Simulation summary

The DFT code (rVV10) predicts that Mg2(difluoroterephthalate)(terephthalate)(pyrazine) has a NF$_3$ binding energy of 24.1 kJ mol⁻¹, a mass density (ρ) of 0.674 g/cm³, a largest included sphere D$_i$ of 9.46 angstrom and a diameter of the largest free sphere (D$_f$) of 7.5 angstrom.